Computed values

| Crystal | Symmetry | Case | Functional | Volume per atom [Å³ per atom] |
|---|---|---|---|---|
| InGa3AlP5 | R3m | - | PET-MAD-S 1.6 (machine-learned potential) | 21.4 |
| In2PSb | P4/mmm | - | LDA | 23.7 |
| Sn2GeSi | C2/m | - | PET-MAD-S 1.6 (machine-learned potential) | 27.7 |
| Mg2LaTe3F | P-6m2 | - | PBEsol | 24.8 |
| sodium bismuth disulfide (NaBiS2) | P4/mmm | P = 3 GPa | LDA | 21.1 |
| MgZn2O3 | C2/m | uniaxial [100] strain of -0.8% | PBEsol | 9.6 |
| NaLi2CuO2 | I4mm | (001)-plane biaxial strain: -1.5% | PBEsol | 11.4 |
| MoZrS4 | Cmmm | at 3 GPa | GFN1-xTB (tight binding) | 20.3 |